First-principles data

stannite Cu2ZnGeS4 in I-42m, no. 121 was studied in DFT-r2SCAN, where its mean atomic volume equals 18.5 Å³/atom.
the orthorhombic Ni8Ir18Au(011) surface in Immm, no. 71 (spin-unpolarized) was studied in DFT-r2SCAN, where its specific surface energy equals 2.25 J/m2.
Within DFT-r2SCAN, tetragonal Ta6Ni9Pt2CuCd2 in P4mm, no. 99 is found to have a heat of formation of -0.31 eV/atom.
Within DFT-r2SCAN, cubic TiTaMo2 in Fm-3m, no. 225 is found to have a bulk modulus B_0 of 209 GPa.
orthorhombic BaSr3Ti2O8 in Amm2, no. 38 was studied in DFT-HSE06, where its computed band-gap energy equals 3.52 eV.
tetragonal ScClF2 in P4/mmm, no. 123 was studied in HSE06+D3, where its computed band-gap energy equals 5.89 eV.
Within DFT-r2SCAN, orthorhombic Mn2Ir3PdAu in Cmmm, no. 65 is found to have a max. atomic moment of 3.90 μ_B, a net magnetization of 0.00 T, a magnitude of the spin polarization at the Fermi level of 0.00 % and an E(lowest non-FM order) − E(FM) of -184 meV per magnetic atom.
the tetragonal Cd2GeTe4(110) surface in P-42m, no. 111 was studied in r2SCAN+rVV10, where its specific surface energy equals 0.46 J/m2.
PdReN2 in P-6m2 (rich: N) was studied in DFT-r2SCAN, where its E_surf for the lowest-energy termination of the most easily formed face in the N-rich limit equals 2.42 J/m2.
Within r2SCAN+rVV10, Ta4Se9 in Cm is found to have a mean atomic volume of 26.0 Å³/atom.
Within r2SCAN+rVV10, the hexagonal Bi2Se3(0001) surface in P63mc, no. 186 is found to have a specific surface energy of 0.15 J/m2.
Within DFT-r2SCAN, PtTi4Te8 in P-3m1 is found to have a mean atomic volume of 25.9 Å³/atom.
Within DFT-r2SCAN, triclinic Y7V8O24 in P1, no. 1 is found to have a mean atomic volume of 11.2 Å³/atom.
Within r2SCAN+rVV10, Nd5B4C4S5 in Cmce is found to have a ⟨γ⟩_Wulff of 1.03 J/m2, a percentage area of the main crystallographic form in the equilibrium habit of 43 %, an equilibrium morphology flatness of 1.97, an elongation of the equilibrium morphology of 1, a sphericity of the equilibrium crystal shape of 0.82 and a ΔE_f (5 nm particle) of -1.210 eV/atom.
Within HSE06, as a correction to r2SCAN+rVV10, the tetragonal CsGaAl2As2Te2(100) surface in I-4m2, no. 119 is found to have an ionization energy I from DFT-HSE06 of 4.60 eV and an EA (HSE06) of 2.87 eV.
The (001) surface of Ca2AlTaO6 in P21/c was studied in DFT-r2SCAN, where its specific surface energy equals 1.47 J/m2.